DFT results

Calculations on Al(N$_{3}$)$_{3}$ (aluminum azide) [R$\bar{3}$m, no. 166] (start: HSE06) with G₀W₀@HSE06 yield a least direct gap by G0W0 from HSE06 of 7.37 eV and an excess of the least direct gap over the band gap by G0W0 from HSE06 of 0.00 eV.
With DFT (r2SCAN), we obtain for Ca$_{3}$O$_{5}$Zn$_{2}$ [P2$_{1}$/m, no. 11] a density of 4.15 g/cm³, an energy above competing phases of 85 meV/atom and a cohesive energy of 4.84 eV/atom.
With r2SCAN+rVV10, we obtain for IrV2O7 [P-1] a net magnetic moment of 0.10 μB per atom.
With r2SCAN+rVV10, we obtain for a (101)-oriented surface of Co$_{4}$Ge$_{4}$Mo$_{3}$Zn [I$\bar{4}$2m, no. 121] (no spin) (remark: may be polar) a surface energy of 2.69 J/m².